CaBiMg<sub>28</sub>Cr<sub>2</sub>O<sub>32</sub> (space group C2/m) was studied in r2SCAN+U, where its atomic volume equals 10 A^3/atom.